{"formula": "HfSi2", "sg": "Cmcm", "case": "randomly placed Hf atoms on Si sites, 5.9 per 100 lattice sites, or 9% of the Si sites", "xc": "r²SCAN on PBEsol geometries", "remark": "many defects may have changed form on relaxing; a cell changed shape, which a film might not allow", "approximate relative contribution of hafnium to the PDOS at EF [%]": 77, "approximate relative contribution of silicon to the PDOS at EF [%]": 23}
{"formula": "h-BN", "sg": "P63/mmc", "case": "vacancy of B next to interstitial H, at the measured lattice, charge -1, spin 1/2, about C2v symmetry, nucleus: N with 3 B at 1.44 to 1.48 Å, 2.46 Å from the atom with the most spin, mean of 2 alike", "xc": "HSE06", "p contribution to the site's PAW-sphere spin magnetisation [electrons]": 0.017}
{"formula": "bare W(110) surface", "case": "reaction HfCp(NMe2)3 → C11H22HfN3* + H* (by C-H scission; HfCp(NMe2)3 = (cyclopentadienyl)tris(dimethylamido)hafnium) at a full inhibitor layer of isopropanol (bound by iPrOH → C3H7O* + ½ H2; 4.0 per nm²), supercell area of 1.48 nm²", "xc": "r²SCAN+rVV10", "remark": "not checked against measurements", "reaction energy with the products still adsorbed, referenced to the separated reactants [eV]": 0.46}
{"formula": "germanium-I", "case": "S on a lattice site adjacent to an O interstitial defect, at the measured lattice, charge 0, C1 symmetry, local vibrational mode: the 4th highest of 4", "xc": "r2SCAN", "harmonic isotope shift for ³²S → ³⁴S at the S atom of the defect [cm⁻¹]": -3.2}
{"formula": "the Σ19 (32-50)[0001] symmetric tilt grain boundary in hcp Hf", "xc": "PBEsol + Landauer transport", "remark": "the same calculation in r2SCAN missed its lab check; may depend on the cell's size", "areal resistance [fΩ m²]": 1.54, "mean probability of electron backscattering at the interface [%]": 44.8, "Landauer conductance per unit cross-sectional area [×10¹⁵ S/m²]": 0.2913}
{"formula": "amorphous phase of In-Ga-Zn-O with 1:2:1 cation stoichiometry", "case": "O atom (neighbours Ga at 1.88 Å (which has 4 O), Ga at 1.92 Å (5 O), Ga at 1.93 Å (4 O), Zn at 2.30 Å (5 O); 2.41 Å from the defect) at interstitial H (charge -1; as H on metal; nearest metals Ga at 1.7 Å, Zn at 1.7 Å, Ga at 2.5 Å, Zn at 2.7 Å and Ga at 3.0 Å)", "xc": "r2SCAN", "remark": "such values missed their lab check; a learned potential made the glass; usually not the lowest form at this charge; includes a lasting rearrangement of the glass", "C_Q(¹⁷O) [MHz]": 4.14, "electric field gradient asymmetry parameter": 0.31}
{"formula": "gold", "sg": "Fm-3m", "case": "hop of a single Mg impurity into an adjacent Au vacancy, hop length 2.92 Å, hop vector (0, 0.5, 0.5) in units of the lattice vectors a, b, c", "xc": "RPBE + a wind-force scattering model", "remark": "the same calculation in r2SCAN missed its lab check; the calculated sign isn't robust", "electron-wind coefficient K = Z*_wind ρ for current along the jump (negative for a push along the electron flow) [μΩ·cm]": -8}
{"formula": "gas-phase dissociation Ta(SiH3)F4⁺ (rearranged) → TaF4 + SiH3⁺", "xc": "ωB97M-V//ωB97X-D3(BJ)", "remark": "not checked against measurements", "D(0 K) [eV]": 1.96}
{"formula": "gas-phase electron-impact dissociative ionization e + Si(NH2)4 → Si(NH2)3⁺ + NH2 + 2e", "xc": "CCSD(T)//ωB97X-D3(BJ)", "remark": "not checked against measurements", "thermochemical onset at 0 K [eV]": 10.23}
{"formula": "gas-phase DEA pathway from ZnCl(NSi2H6) to the fragment anion NSi2H6⁻ and its neutral counterpart ZnCl", "xc": "r²SCAN-D4//ωB97X-D3(BJ)", "remark": "not checked against measurements", "thermochemical onset at 0 K [eV]": 0.79}
{"formula": "single Sn atom on freestanding 1T-HfSe2 monolayer with one Se vacancy in the top Se layer", "case": "adsorption site on approach from below", "xc": "r²SCAN+rVV10", "remark": "the spin state depends on the k-mesh", "Hirshfeld spin population of Sn, N↑ − N↓ [μ_B]": 0.00, "spin moment of the whole cell (N↑ − N↓) [μ_B]": 2}
{"formula": "aqueous cleavage of the Si-Si bond of SiH3-SiH3 (a cluster model of silicon) by water (helped by HF)", "case": "3 additional explicit water molecules, 1 M etchant, direct pathway without adduct formation", "xc": "ωB97M-V/SMD//B3LYP-D4", "remark": "this method missed its lab check", "activation free energy at 25 °C (largest rise from the reactants or any earlier minimum) [kJ/mol]": 137.4, "log10 of the Eyring rate constant per bond (s⁻¹) at 25 °C and 1 M etchant": -11.3, "per-bond log_10(k_TST/L mol⁻¹ s⁻¹) at 25 °C in the dilute limit": -11.3}
{"formula": "clean Si(111)-2×2 with adatoms", "case": "band of the antisymmetric Ge-H stretch of GeH3 bonded to Si (2 modes per cell) at the reacting site after the step GeH4(g) → GeH3* + H* (at an adatom and the nearest rest atom (bare Si and bare Si)), simulation cell of 1.5 nm²", "xc": "rev-vdW-DF2", "remark": "not checked against measurements; the product may have lower forms", "infrared band strength per cell for out-of-plane polarisation [km/mol]": 0.7}
{"formula": "dmbd adsorbed on Ru(10-15)", "case": "dmbd: 2,3-dimethylbutadiene", "xc": "optB88-vdW//rev-vdW-DF2", "remark": "the same calculation in rev-vdW-DF2 missed its lab check", "energy of adsorption (negative = exothermic) [eV]": -3.10, "energy of formation from CH4(g) and H2(g) [eV]": 2.65}
{"formula": "3C-SiC:Sb (F-43m, [Sb] = 3.0×10²¹ cm⁻³, 6.25% of Si sites)", "case": "non-SOC calculation, ordered array of neutral impurities, host at its undoped r2SCAN lattice constants", "xc": "LAK on r²SCAN geometries", "remark": "the same calculation in HSE06 missed its lab check", "rigid-band conductivity effective mass of the pure host at the same free-electron density [m₀]": 0.419, "unscreened plasma energy of the undoped host in the rigid-band approximation at the same electron concentration [eV]": 3.15}
{"formula": "interstitial O2 molecule in a-GaZnO with Ga:Zn = 1:1", "case": "at the edge of a void, where it stays an S = 1 O2 molecule at net charge 0, neither O attached to a metal atom", "xc": "r2SCAN", "remark": "a learned potential made the glass; not checked against measurements, and a related check on crystals missed; one site in one model", "Ec − ε(0/2-) [eV]": 0.70, "Ec − ε(0/-) [eV]": 0.86, "Ec − ε(-/2-) [eV]": 0.54}
{"formula": "Ca-doped tetragonal (P42/nmc) Hf0.5Zr0.5O2 with Ca on 6.25% of cation sites and compensating vacancies on 3.12% of O sites", "case": "+2% biaxial strain relative to the polar phase's (001) plane, lowest-energy orientation for this phase, one Hf15Zr15Ca2O62 SQS cell", "xc": "r²SCAN+rVV10", "remark": "the tetragonal cell is distorted, and is tetragonal only on average", "unit-cell volume per cation site [Å³]": 34.77, "average biaxial film stress σf (compressive negative) [GPa]": 7.6}
{"formula": "amorphous SiO2 surface with an OH density of 4.1 nm⁻²", "case": "reaction [C2H3O2]* + HfCpCl3 → Cl* + [C2H3O2]Hf(C5H5)Cl2 (HfCpCl3 = trichloro(cyclopentadienyl)hafnium) at a full inhibitor layer of acetic acid (bound by AcOH + OH* → C2H3O2* + H2O; 3.4 per nm²), less one molecule per cell,, supercell area of 1.45 nm²", "xc": "HSE06-D3(BJ)//r²SCAN+rVV10", "remark": "not checked against measurements; an unconfirmed saddle; one patch of a glass that a learned potential made; the slab has a lower form", "ΔE‡ relative to the separated reactants [eV]": 0.18, "barrier height measured from the adsorbed state [eV]": 1.15}
{"formula": "beta-Si3N4", "sg": "P63/m", "case": "B on Si's site next to C on Si's site, charge +1, spin 1, about Cs symmetry, nucleus: N with 3 Si at 1.73 to 1.75 Å, 2.79 Å from the atom with the most spin, mean of 2 alike", "xc": "HSE06", "p contribution to the site's PAW-sphere spin magnetisation [electrons]": 0.039}
{"formula": "amorphous In-Ga oxide (In:Ga = 1:2)", "case": "In atom (with a share of the trapped electrons; neighbours O at 2.04, 2.11, 2.18 and 2.35 Å; nearest metal In at 2.94 Å; 2.14 Å from the defect) at an O vacancy (charge 0; the missing O was bonded to 4 In; nearest metals In at 1.9 Å, In at 2.1 Å, In at 2.2 Å, Ga at 3.3 Å and In at 3.6 Å)", "xc": "r²SCAN ΔSCF", "remark": "not checked against measurements; a learned potential made the glass", "indium 3d core-level binding energy minus its mean value in the film without defects [eV]": -0.26}
{"formula": "monoclinic hafnium oxide", "case": "Si dopant on a Hf site adjacent to a N interstitial defect, charge 0, spin 1/2, about C1 symmetry, nucleus: Hf with 6 O at 2.03 to 2.21 Å and 1 N at 2.32 Å, 2.32 Å from the atom with the most spin", "xc": "r²SCAN on HSE06 geometries", "remark": "this charge is never the stable one", "net spin within the atom's Voronoi cell [electrons]": -0.002}
{"formula": "aqueous reaction Si(OH)3(CH=CH2) + H2O → CH2(=CH2) + Si(OH)4", "case": "pure water as a continuum only, non-dissociated solutes at 1 mol/L", "xc": "ωB97M-V/SMD//B3LYP-D4", "remark": "checked against only a few measurements", "reaction free energy at 25 °C [kJ/mol]": -103.3, "electronic reaction energy [kJ/mol]": -91.2}
{"formula": "CHC on Mo(110)", "case": "A = 1.12 nm²", "xc": "rev-vdW-DF2", "E_f per adsorbate at 6.2 nm⁻² (average, referenced to CH4(g) and H2(g)) [eV]": 1.37, "E_f per adsorbate at 7.1 nm⁻² (average, referenced to CH4(g) and H2(g)) [eV]": 1.48}
{"formula": "amorphous phase of In-Ga-Zn-O with 4:2:3 cation stoichiometry", "case": "Zn atom (bonded to 4 O at 1.89 to 2.11 Å), melt-quench model no. 5, without defects", "xc": "LAK on r²SCAN geometries", "remark": "such values missed their lab check; a learned potential made the glass", "⁶⁷Zn quadrupolar coupling constant C_Q [MHz]": -21.3}
{"formula": "Ce:ZrO2 in the antipolar Pbca phase, 6.25 cation% Ce", "case": "+1% biaxial strain relative to the polar phase's (001) plane, lowest-energy orientation for this phase, one Zr30Ce2O64 SQS cell", "xc": "HSE06 on r²SCAN+rVV10 geometries", "remark": "not checked against measurements", "theoretical band gap Eg (counting any defect levels) [eV]": 4.1}
{"formula": "zinc-blende ZnSe", "sg": "F-43m", "case": "Cu on Zn's site", "xc": "r2SCAN", "Bader charge on Cu for defect charge state q = -1 [e]": 0.40}
{"formula": "reaction CHC* → CH* + C* on Si-terminated hexagonal MoSi2(10-11)", "xc": "optB88-vdW//rev-vdW-DF2", "remark": "not checked against measurements", "reaction energy relative to isolated adsorbed species, without coadsorbate interactions [eV]": 0.30}
{"formula": "Ta substituting for one Si atom at a depth of 4.4 Å in Co/Si-terminated CoSi(100)", "xc": "RPBE on rescaled rev-vdW-DF2 geometries", "remark": "the same calculation in rev-vdW-DF2 missed its lab check on pure metals; the clean slab may be magnetic", "reaction energy ΔE for host + Ta(s) → Ta-substituted host + Si(s) [eV]": 1.26}
{"formula": "gaseous RuCl3(NH2)", "case": "name: amidotrichlororuthenium", "xc": "r²SCAN-D4//ωB97X-D3(BJ)", "remark": "not checked against measurements; a ground state's spin is unsure", "AEA [eV]": 3.27, "vertical detachment energy of the anion [eV]": 3.60}
{"formula": "scission of Al(C2H5)2I* into Al(C2H5)2* and I* on γ-TiAl(110) terminated by Al", "xc": "optB88-vdW//rev-vdW-DF2", "remark": "the same calculation in rev-vdW-DF2 missed its lab check; no saddle was found on the path; a reactant or product has no intact minimum; further bonds break past the saddle", "ΔE_max of the proposed path vs. adsorbed reactant [eV]": 0.00, "E_max of the proposed path vs. gas-phase reactant [eV]": -1.48}
{"formula": "gaseous CuH(hfac)⁺", "case": "singlet, rearranged, cation of: (hexafluoroacetylacetonato)hydridocopper", "xc": "ωB97X-D3(BJ)", "charge on the Cu atom from Hirshfeld population analysis (HPA) [e]": 0.61}
{"formula": "IGZO", "sg": "P2/m", "case": "F dopant on an O site adjacent to a N dopant on an O site, Ga and Zn ordered in rows, charge +1, spin 1/2, on the O site with 2 Ga and 2 Zn at a mean 2.03 Å and the O site with 3 In and 1 Zn at a mean 2.12 Å, about Cs symmetry, nucleus: F with 1 Zn at 2.20 Å and 3 In at 2.29 to 2.30 Å, part of the defect, 2.86 Å from the atom with the most spin", "xc": "r²SCAN on HSE06 geometries", "remark": "in a test radical the isotropic part was over 25% off the all-electron value", "isotropic part of the fluorine-19 hyperfine coupling [MHz]": 13.8, "anisotropic hf coupling A_aniso of ¹⁹F (A∥ = A_iso + 2A_aniso) [MHz]": 14.3}